Calculated properties

Within r²SCAN, Al1 Fe4 Ge1(31-2) surface in C2/m, no. 12 is found to have a WF of 4.56 eV. Nb1 Ni4(121) surface in I4/m, no. 87 (slab: large) was studied in the study of adsorption in BEEF-vdW (on RPBE's structures), where its BEEF-vdW ensemble uncertainty in the H adsorption energy equals 0.07 eV, its BEEF-vdW ensemble uncertainty in the S adsorption energy equals 0.20 eV and its BEEF-vdW ensemble standard deviation of E_ads(H) − E_ads(S) equals 0.16 eV.